Relaxed structures from a DFT study of interstitial O near the interface of SiO2 on the polar faces of Al0.25Ga0.75N

They can include metastable forms and reference structures, such as a clean host or a free molecule. Learned potentials proposed many of the starting structures, and made any amorphous part.

A periodic cell (Al40Ga118H12N150O147Si66, charge +1, net moment 1 μB), relaxed in HSE06:
533
Lattice="11.0371 11.4701 0 -11.9201 11.4701 0 0.8757 -0.6175 24.9292" pbc="T T T"
N 2.245 8.914 0.128
Ga 4.093 9.358 0.443
N 1.861 20.3 0.45
N -2.979 7.174 0.477
N -3.449 18.662 0.478
N 3.296 5.669 0.585
N 0.121 6.429 0.568
N -6.849 11.052 0.597
N 4.638 11.161 0.551
N -2.076 4.147 0.651
N -6.05 7.921 0.69
N 5.398 7.886 0.663
N -2.529 15.63 0.694
N 5.797 16.349 0.736
N -5.713 16.365 0.736
N 2.852 17.183 0.724
N -0.287 17.909 0.714
N 1.033 3.38 0.842
Ga 1.914 7.055 0.778
N 7.763 10.315 0.842
N 1.44 11.847 0.824
N -1.107 1.118 0.937
N -0.695 9.554 0.853
N -3.683 10.311 0.851
N -10.035 11.874 0.875
N -1.555 12.6 0.941
N -4.698 13.371 0.881
N 6.784 13.364 0.876
N 0.59 14.861 0.865
N -1.165 21.022 0.861
N -7.79 14.152 0.959
N 3.681 14.16 0.952
Ga -3.448 5.398 1.232
Ga -1.176 7.7 1.213
Ga -7.381 9.288 1.219
Ga -3.915 16.876 1.241
Ga -1.629 19.175 1.244
Ga -0.321 4.697 1.292
Ga -4.256 8.504 1.306
Ga 7.184 8.505 1.318
Al 1.083 10.037 1.291
Al -10.422 10.054 1.289
Ga -8.171 12.302 1.323
Ga 3.281 12.324 1.324
Ga -0.772 16.164 1.349
Ga 1.477 18.498 1.27
Ga -2.459 2.39 1.401
Ga 2.784 3.969 1.406
Al 4.963 6.162 1.374
Al -1.98 10.846 1.442
Al 9.484 10.842 1.442
Ga -5.121 11.546 1.356
Ga 6.352 11.555 1.382
Al 0.152 13.112 1.445
Ga -2.912 13.862 1.418
Ga 2.341 15.446 1.431
Al 4.579 17.634 1.375
Al 0.594 1.641 1.464
Ga -6.017 14.636 1.505
Ga 5.461 14.634 1.501
N 2.273 7.623 2.523
N -0.322 4.661 3.248
N -3.437 5.444 3.227
N -1.179 7.705 3.199
N -7.366 9.218 3.22
N 1.144 10.011 3.219
N -3.895 16.924 3.234
N -1.655 19.187 3.217
N 0.663 21.445 3.205
N 0.63 1.634 3.325
N 2.817 3.982 3.35
N 4.976 6.231 3.294
N -4.31 8.479 3.253
N 7.136 8.484 3.265
N -2.014 10.782 3.313
N 9.438 10.784 3.313
N -5.136 11.553 3.305
N 6.34 11.553 3.317
N -8.187 12.309 3.291
N 3.294 12.312 3.294
N 0.195 13.115 3.311
N 8.534 13.863 3.343
N -0.754 16.162 3.29
N 4.57 17.683 3.275
N 1.53 18.479 3.256
N -2.942 13.874 3.357
N -6.011 14.677 3.416
N 5.471 14.67 3.411
N 2.369 15.465 3.363
O 4.195 9.264 3.584
N 1.942 6.924 3.662
Ga 1.031 3.427 3.942
Ga -2.095 4.192 3.917
Ga 0.067 6.408 3.946
Ga -2.961 7.219 3.887
Al -6.048 7.983 3.863
Al 5.443 7.975 3.948
Ga -0.668 9.494 3.868
Ga -3.805 10.269 3.916
Ga 7.667 10.266 3.939
Ga -6.894 11.008 3.921
Ga -9.965 11.787 3.882
Ga 1.507 11.819 3.902
Ga -1.587 12.59 3.927
Ga 9.887 12.585 3.931
Ga -7.791 14.101 3.95
Ga 0.587 14.909 3.946
Ga -2.531 15.681 3.927
Al -5.597 16.444 3.928
Al 5.884 16.445 3.917
Al 2.824 17.22 3.91
Ga -0.277 17.95 3.88
Ga -3.409 18.689 3.902
Al 1.948 20.223 3.885
Ga -1.134 20.965 3.866
Al 3.319 5.651 4.032
Al 2.448 8.831 3.959
Ga 4.614 11.109 4.012
Ga -4.706 13.339 3.972
Ga 6.78 13.352 3.978
Ga 3.683 14.135 3.955
N -2.944 7.245 5.838
N -6.054 8.023 5.773
N 5.436 8.008 5.837
N -0.685 9.509 5.813
N -9.975 11.806 5.824
N 1.506 11.824 5.838
N -5.587 16.439 5.822
N 5.895 16.442 5.811
N 2.799 17.227 5.81
N -0.25 17.922 5.85
N 1.97 20.207 5.809
N -1.14 20.98 5.812
N 1.001 3.441 5.874
N -2.027 4.21 5.864
N 3.264 5.721 5.893
N 0.174 6.436 5.89
N 2.429 8.782 5.876
N -3.843 10.306 5.87
N 7.628 10.306 5.888
N -6.871 11.002 5.883
N 4.618 11.037 5.939
N -1.591 12.582 5.86
N 9.883 12.578 5.863
N -4.723 13.306 5.904
N 6.761 13.312 5.908
N -7.801 14.109 5.888
N 3.68 14.123 5.889
N 0.558 14.917 5.875
N -2.475 15.685 5.871
N -3.391 18.715 5.851
Al 1.942 6.992 6.412
Al -7.328 9.249 6.448
Ga -2.036 10.779 6.446
Al 1.493 18.452 6.422
Ga 0.623 1.616 6.474
Ga 2.783 3.929 6.495
Al -0.292 4.681 6.479
Ga -3.389 5.463 6.514
Ga -1.173 7.748 6.478
Ga -4.295 8.505 6.493
Ga 7.195 8.503 6.53
Al 4.169 9.266 6.489
Ga 1.063 10.049 6.486
Ga 9.442 10.778 6.457
Al -5.145 11.552 6.483
Al 6.348 11.568 6.52
Ga -8.213 12.301 6.483
Ga 3.258 12.328 6.513
Ga 0.178 13.101 6.481
Ga -2.931 13.865 6.456
Ga 8.552 13.867 6.463
Ga -6.018 14.651 6.494
Ga 5.464 14.662 6.494
Ga 2.342 15.434 6.457
Al -0.732 16.168 6.454
Ga -3.832 16.93 6.525
Ga 4.578 17.717 6.498
Ga -1.608 19.212 6.464
Ga 0.622 21.498 6.457
Ga 5.038 6.233 6.559
N 1.939 6.961 8.323
N -0.731 16.137 8.336
N 1.495 18.431 8.322
N 0.656 1.574 8.415
N 2.813 3.907 8.417
N -0.287 4.658 8.353
N -1.194 7.773 8.416
N -7.292 9.228 8.36
N 4.199 9.236 8.393
N -10.405 10.091 8.419
N 1.072 10.101 8.44
N -2.03 10.766 8.38
N 9.449 10.765 8.39
N -5.151 11.574 8.376
N 6.335 11.581 8.404
N -8.24 12.351 8.435
N 0.215 13.05 8.42
N -2.935 13.853 8.373
N 8.546 13.855 8.378
N -6.049 14.696 8.445
N 5.433 14.699 8.444
N 2.375 15.391 8.389
N -1.635 19.24 8.409
N -3.433 5.443 8.464
N -6.409 6.245 8.489
N 5.074 6.242 8.531
N -4.335 8.479 8.455
N 7.149 8.482 8.484
N 3.237 12.36 8.454
N -3.879 16.912 8.474
Ga 0.129 6.462 8.939
Ga 2.391 8.76 8.914
Al 3.682 14.153 8.947
Ga -0.315 17.931 8.939
Ga 1.949 20.229 8.914
Ga -2.057 4.164 9.026
Ga 3.279 5.682 9.04
Ga -3.81 10.28 8.997
Ga 7.673 10.283 9.02
Ga -6.908 11.037 9.021
Ga 4.573 11.047 9.044
Al -9.957 11.835 9.047
Ga -1.604 12.57 8.974
Ga 9.876 12.57 8.978
Ga -4.704 13.376 9.02
Ga 6.778 13.386 9.034
Al -7.794 14.139 8.953
Ga 0.596 14.863 9.038
Ga -2.496 15.633 9.02
Ga 2.843 17.156 9.026
Ga 1.036 3.381 9.055
Ga -2.958 7.239 9.106
Al -6.047 8.007 9.145
Ga -0.695 9.54 9.088
Al 1.519 11.845 9.064
Al 5.887 16.424 9.134
Ga -3.393 18.705 9.117
Ga -1.133 21.005 9.082
Al 5.437 8.008 9.175
Al -5.589 16.415 9.155
N 2.367 8.685 10.845
N -7.825 14.191 10.786
N 3.652 14.201 10.779
N 1.926 20.157 10.848
N -2.039 4.105 10.932
N 0.163 6.486 10.861
N -3.774 10.289 10.912
N 7.706 10.292 10.932
N -1.613 12.584 10.874
N 9.865 12.585 10.878
N -2.48 15.574 10.929
N -0.278 17.956 10.862
N 0.996 3.305 10.995
N 3.209 5.721 11.022
N -2.937 7.24 11.042
N -6.94 11.02 11.007
N 4.539 11.026 11.026
N -9.923 11.855 10.996
N 1.558 11.86 11.008
N -4.658 13.381 10.966
N 6.821 13.388 10.979
N 0.556 14.78 10.981
N 2.769 17.195 11.006
N -6.127 8.079 11.133
N -0.644 9.58 11.08
N -5.598 16.396 11.111
N 5.88 16.405 11.093
N -3.375 18.709 11.053
N -1.083 21.048 11.079
Al 1.882 6.953 11.174
N 5.354 8.077 11.157
Al 1.442 18.423 11.17
Ga -0.275 4.674 11.527
Ga -2.039 10.831 11.546
Ga 9.445 10.832 11.549
Ga -5.118 11.579 11.51
Ga 6.361 11.585 11.525
Ga -8.113 12.462 11.49
Ga 3.367 12.475 11.503
Al -2.892 13.836 11.546
Ga -0.717 16.142 11.524
Al 0.554 1.534 11.561
Al -7.527 9.333 11.649
Ga -10.292 10.048 11.57
Ga 1.186 10.046 11.57
Al 0.112 13.01 11.557
Al 8.59 13.84 11.556
Ga -6.09 14.545 11.585
Ga 5.385 14.557 11.575
Ga 2.312 15.366 11.645
Ga 2.756 3.889 11.656
Ga -3.313 5.408 11.663
Ga -1.139 7.737 11.737
Ga -4.253 8.541 11.675
Ga 7.229 8.54 11.692
Al 3.948 9.331 11.651
Ga -3.752 16.873 11.67
Ga -1.577 19.206 11.743
Ga 4.978 6.213 11.81
Ga 4.537 17.69 11.79
O -6.827 13.462 13.036
O 4.631 13.464 13.027
O -8.785 9.735 13.104
O 2.675 9.711 13.092
O 0.24 0.933 13.171
H 2.81 3.787 13.179
O -0.207 12.42 13.17
O -2.605 13.603 13.237
O 8.887 13.604 13.244
H 2.363 15.259 13.167
O -0.099 5.162 13.258
H -0.935 7.849 13.256
O -4.985 11.392 13.278
O 6.504 11.403 13.292
O -0.541 16.614 13.259
H -1.364 19.32 13.261
O -2.786 5.25 13.378
O -3.945 8.916 13.441
O -3.226 16.726 13.385
O 7.539 8.919 13.456
O 4.978 6.055 13.637
O 4.529 17.537 13.616
O -2.396 11.042 13.71
O 9.088 11.043 13.734
Si -1.623 12.552 13.945
Si -3.978 10.407 14.024
Si 7.506 10.411 14.037
Si 9.866 12.551 13.954
Si -1.399 5.245 14.189
Si -1.839 16.705 14.193
Si -6.705 13.743 14.646
Si 4.757 13.752 14.636
O 2.819 19.172 14.65
O 3.282 7.699 14.671
Si -8.473 9.284 14.685
Si 2.99 9.274 14.672
O -5.536 14.885 14.795
O 5.926 14.895 14.774
O -7.087 10.048 14.928
O 4.361 10.07 14.897
Si 4.146 6.356 14.982
Si 3.688 17.831 14.956
O -8.185 14.177 15.137
O 3.282 14.183 15.14
O -1.306 4.01 15.22
O -1.407 6.558 15.174
O -1.762 15.466 15.223
O 2.549 16.696 15.213
O -1.827 18.013 15.184
O 3.01 5.222 15.258
O -0.836 1.465 15.484
O -4.55 10.476 15.545
O 5.175 12.497 15.545
O -1.295 12.923 15.48
O 6.91 10.47 15.551
O -6.3 12.486 15.56
O 1.165 3.237 15.692
O 0.709 14.696 15.668
Si 2.701 3.737 15.823
O 1.828 9.546 15.762
O -9.598 9.57 15.812
Si 5.367 10.927 15.825
Si 2.237 15.22 15.8
O -3.745 5.585 15.891
Si -6.092 10.918 15.854
O -4.165 17.048 15.913
Si -0.401 2.958 16.006
Si -0.853 14.413 16.003
Si -4.793 15.535 16.088
Si 6.669 15.543 16.069
O -6.443 6.566 16.324
Si -2.556 6.664 16.284
Si -2.973 18.128 16.298
O 5.053 6.564 16.351
O -2.89 8.252 16.526
O 8.637 8.255 16.526
O -0.627 9.651 16.598
O -1.005 21.123 16.639
O 7.695 14.486 16.732
O -3.777 14.471 16.755
Si 0.902 9.389 17.096
O -5.982 15.728 17.174
O 5.479 15.733 17.156
Si 0.523 20.878 17.154
Si -2.055 9.387 17.339
Si 9.471 9.388 17.343
O 4.879 10.584 17.316
O 3.002 3.753 17.39
O -6.554 10.576 17.355
O 2.515 15.276 17.368
O -0.854 3.063 17.57
O -2.915 10.732 17.641
O 8.612 10.74 17.616
O -1.288 14.513 17.572
Si 5.59 5.751 17.683
O -2.032 6.175 17.737
Si 5.135 17.231 17.659
O 1.008 7.928 17.842
O -2.457 17.648 17.757
O 0.641 19.424 17.906
Si -2.408 2.972 18.065
Si -2.838 14.425 18.084
O 1.365 10.547 18.15
O -10.065 10.552 18.232
O -4.576 6.274 18.492
O 6.917 6.263 18.52
Si 3.121 4.596 18.738
O 4.38 5.62 18.738
Si 2.667 16.096 18.725
O 3.928 17.114 18.715
O -1.617 8.912 18.829
O -2.045 20.389 18.845
O 1.806 5.529 18.906
Si -3.066 5.774 18.917
Si -6.55 11.03 18.904
Si 4.931 11.033 18.859
Si 8.028 11.517 18.933
O -3.023 13.049 18.887
O 8.444 13.061 18.859
Si -3.488 17.236 18.935
Si -3.464 11.51 18.975
O 1.364 17.023 18.96
O -2.904 4.164 19.062
O 6.453 11.422 19.135
O -7.454 12.369 19.091
O 4.035 12.37 19.082
O -3.321 15.627 19.076
Si 1.344 7.051 19.189
O -5.036 11.44 19.206
Si 0.945 18.553 19.263
O 4.465 9.732 19.73
Si 1.202 11.112 19.669
O 3.359 3.432 19.824
O -7.038 9.749 19.791
Si -10.247 11.095 19.761
O 2.924 14.911 19.78
O 2.59 7.814 19.878
O 1.63 12.656 19.884
O 2.096 1.168 19.984
Si 3.11 13.332 20.02
O 2.182 19.277 20.003
O -0.313 10.883 20.14
Si -8.344 13.322 20.071
O 0.09 6.872 20.226
Si -1.535 9.838 20.163
Si 9.94 9.854 20.172
O 8.64 10.79 20.249
O 11.178 10.877 20.188
O -2.584 6.496 20.277
O -2.838 10.765 20.274
O -3.003 17.954 20.298
O -0.336 18.402 20.268
Si 3.241 9.106 20.58
Si -8.211 9.105 20.711
O 2.13 10.266 20.677
O -9.355 10.243 20.802
Si -1.292 7.121 21.025
Si -1.728 18.619 21.043
O -1.411 8.713 21.299
O -1.912 20.206 21.318
O -7.565 13.342 21.484
O 3.844 13.367 21.459
O 5.335 11.246 22.022
O 3.567 8.649 22.113
O -6.137 11.191 22.102
O -7.84 8.656 22.237
O -1.374 6.454 22.544
Si 4.756 12.651 22.545
Si -6.674 12.61 22.589
O -1.789 17.984 22.572
O 1.419 7.352 23.114
O -6.56 15.576 23.109
O -0.02 4.209 23.196
O 2.741 4.801 23.233
O -5.318 8.628 23.177
O 4.901 15.641 23.235
Si 2.523 8.48 23.346
O 5.967 13.382 23.346
O -0.461 15.768 23.294
O -4.486 17.74 23.29
O 1.122 18.779 23.259
O -1.29 1.861 23.393
O -2.717 4.044 23.351
O -4.061 6.254 23.4
O 4.77 6.532 23.41
O -5.472 13.362 23.387
O -1.742 13.399 23.392
O -3.154 15.585 23.406
O 2.315 16.172 23.356
O 1.552 0.866 23.52
Ga 1.102 5.575 23.515
O 5.893 8.713 23.515
O 1.874 9.97 23.464
Ga -5.448 10.365 23.536
Ga 6.099 10.543 23.463
O 7.843 10.913 23.495
O 4.254 18.068 23.544
O -2.724 8.339 23.556
O 8.618 8.336 23.55
O -1.131 10.359 23.643
O -3.708 10.905 23.593
O 1.085 12.453 23.569
Si 2.265 19.846 23.552
Si 4.232 5.018 23.711
Si -2.511 6.758 23.666
O -9.463 9.857 23.685
O 10.373 10.291 23.672
O -7.795 12.128 23.735
O 3.664 12.119 23.688
Ga -4.909 15.134 23.71
Ga 6.566 15.165 23.715
Ga 0.753 17.04 23.686
Si -2.945 18.231 23.666
Si -1.286 3.416 23.761
Si -5.315 7.225 23.844
Si 6.193 7.165 23.802
Si -1.721 14.941 23.807
Ga -0.186 0.557 23.887
Ga -0.658 12.081 23.89
Si 3.766 16.542 23.853
Si 8.885 9.839 24.012
Si -2.601 9.858 24.013
Si -9.194 11.406 24.047
Si 2.238 11.448 23.995
H 1.934 2.714 24.748
H 0.118 9.051 24.764
H -3.857 12.718 24.787
H 7.634 12.723 24.782
H 1.489 14.222 24.77
H -0.336 20.505 24.771
H -6.816 13.554 24.875
H 4.646 13.568 24.868
